Computed values

Within DFT-r2SCAN, potassium thallium zirconium fluoride (KTlZrF6) (No. 163) is found to have a K 3p orbital occupancy per atom of 6.0, a K 3p-band center vs. VBM (occupied states) of -10.53 eV, a Tl 6s orbital occupancy per atom of 1.9, a Tl 6s-band center vs. VBM (occupied states) of -1.43 eV, a Tl 6p orbital occupancy per atom of 0.3 and a Tl 6p-band center vs. VBM (occupied states) of -2.91 eV.

Within DFT-r2SCAN, PtIn3Ga intermetallic (No. 12) is found to have an optical absorption per unit volume of a small spherical particle in water between 400 and 700 nm of 11 μm²/μm³ and an optical absorption per unit volume of a small spherical particle in water between 700 and 1350 nm of 3.0 μm²/μm³.

yttrium scandium hafnium nitride (Y2ScHfN4) (No. 10) was studied in DFT-r2SCAN, where its volume equals 13 Å³ per atom.

strontium gold germanide (SrAu3Ge3) (No. 11) was studied in DFT-r2SCAN, where its volume equals 24 Å³ per atom.

Lu2V2O7 (P1) was studied in r2SCAN+U, where its n-type DOS effective mass equals 7.3 m_e, its 300 K effective density of conduction-band states NC equals 4.9e+20 per cm³, its splitting between the lowest CB and the next like-spin CB equals 0.06 eV, its separation between the spin-up and spin-down conduction band minima equals 0.69 eV, its hole effective mass mp* equals 3.0 m_e and its DOS effective mass m*_DOS (holes) equals 2.2 m_e.

Within DFT-r2SCAN, barium magnesium aluminum germanide (Ba2Mg3AlGe4) (No. 115) (remark: metallic, and in good metals electrons carry most of the heat) is found to have a Pugh ratio (K/G) of 1.60, a speed of longitudinal sound waves of 4.48 km/s, a transverse elastic wave velocity vt of 2.62 km/s, an average sound velocity of 2.90 km/s, a Debye temperature of 299 K and a κph,min of 0.65 W m⁻¹ K⁻¹.

potassium rhodium oxide (K4RhO4) (No. 12) was studied in DFT-r2SCAN, where its largest local spin moment inside an integration sphere equals 1.34 μ_B.

Within DFT-r2SCAN, Ta2Ru5B2P (P4/mbm) is found to have a Fermi-level density of states g(EF) in the presence of SOC of 0.24 per eV per atom and an atomisation energy per atom including spin-orbit effects of 6.75 eV atom⁻¹.